First-principles data

formula	space group	system	theory	calculated band gap [eV]
BaIr	#166	-	BLYP	0.00
C4H2N2O4	#14	at p = 4.5 GPa	rVV10	1.92